Computed values

formula, case, functional, remark, result
"m-HfO2(-111) surface with mixed hydroxylation, 2.3 bridging and 2.3 terminal OH per nm²", "reaction O-H* + O-Hf(NEtMe)3* → (O)2Hf(NEtMe)2* + HNEtMe (later ligand exchange; following O-H* + Hf(NEtMe)4 → O-Hf(NEtMe)3* + HNEtMe; the grafted Hf is bonded to two O of the surface), cell cross-section 1.31 nm² parallel to the surface", HSE06-D3(BJ)//r²SCAN+rVV10, "r2SCAN+rVV10 missed its lab check on barriers; a higher saddle may lie on the way; the path ends above the lowest product, and the step's own rise may be far lower", "overall barrier (largest rise from any state to a later one, desorption included) 1.60 eV"
Ge(110) terminated with one H per outermost Ge atom, "etch step (*Ge)(*GeH)2GeH + F(g) → (*Ge)(*GeH)2Ge• + HF(g) (F• taking H), simulation cell with a 1.36 nm² cross-section parallel to the surface", HSE06-D3(BJ)//r²SCAN+rVV10 with a ωB97M-V cluster correction, r2SCAN+rVV10 missed its lab check on barriers; a lower path may exist; no saddle was found; semilocal DFT tends to lower or remove radicals' barriers, "overall barrier (largest rise from any state to a later one, desorption included) 0.14 eV"
outward migration of fluorine at Mo(100), "1.3 F nm⁻², initial state: lowest-energy site 2.15–4.3 Å deep, final state: lowest-energy site ≤ 2.15 Å deep", BEEF-vdW on rescaled rev-vdW-DF2 geometries, not checked against measurements, overall barrier (without zero-point energy) 0.28 eV
outward diffusion of O at the Co/Si-terminated CoSi2(110) surface, "the most weakly bound atom of an adsorbed layer of 9.9 O atoms/nm² (8 per cell), with the others left on the surface, from its most stable site 2.15 to 4.3 Å deep to that up to 2.15 Å deep", BEEF-vdW on rescaled rev-vdW-DF2 geometries, not checked against measurements, overall barrier (without zero-point energy) 0.65 eV
"SiO2(101) (α-cristobalite, 4.9 single silanols/nm²)", "reaction O-Al(OMe)2* + H2O → O-Al(OH)(OMe)* + MeOH (co-reactant's ligand exchange; following O-H* + Al(OMe)3 → O-Al(OMe)2* + MeOH; the grafted Al is bonded to one O and one OH of the surface), calculated in a cell of 1.63 square nanometers", r²SCAN+rVV10, "this method missed its lab check on barriers; the path ends above the lowest product, and the step's own rise may be far lower", "overall barrier (largest rise from any state to a later one, desorption included) 2.20 eV"
"hydroxylated monoclinic ZrO2(001), with 7.5 bridging OH per nm²", "reaction O-Zr(NMe2)3* + H2O → O-Zr(NMe2)2(OH)* + HNMe2 (co-reactant's ligand exchange; following O-H* + Zr(NMe2)4 → O-Zr(NMe2)3* + HNMe2; the grafted Zr is bonded to two O and one OH of the surface), 1.07 nm² cell", r²SCAN+rVV10, "this method missed its lab check on barriers; a higher saddle may lie on the way; a lower path may exist; the barrier may be largely the molecule's release from another site; the path ends above the lowest product, and the step's own rise may be far lower", "overall barrier (largest rise from any state to a later one, desorption included) 1.04 eV"
fluorinated β-Ga2O3 (010) surface with an F coverage of 11.6 nm⁻², "ligand transfer F* + Al(C2H5)3 → C2H5* + AlF(C2H5)2, which hands C2H5 to a top Ga atom (originally bonded to 3 F and 2 O), simulation cell with a 1.37 nm² cross-section parallel to the surface", rev-vdW-DF2//r²SCAN+rVV10, "r2SCAN+rVV10 missed its lab check on barriers; a more strongly bound state lies off this path; the saddle may be that of another motion; the surface is metastable, as it has a lower form", "overall barrier (largest rise from any state to a later one, desorption included) 1.40 eV"
outward diffusion of N at the Al-terminated γ-TiAl(110) surface, "indices of the four-atom cell, 1.5 N atoms/nm², from its most stable site 2.15 to 5 Å deep to that up to 2.15 Å deep", r²SCAN+rVV10 on rescaled rev-vdW-DF2 geometries, not checked against measurements; the slab may have a lower magnetic state, overall barrier (without zero-point energy) 2.36 eV